{"formula": "SiC", "sg": "P6_3mc", "case": "4H, uniaxial compressive stress along [2-1-10]", "xc": "r²SCAN", "remark": "past the first instability in r2SCAN", "d_min(Si–C) at peak stress (neighbor pairs of the unstrained lattice) [Å]": 1.79, "max. Si-C interatomic distance at max. stress (zero-strain neighbor list) [Å]": 1.85}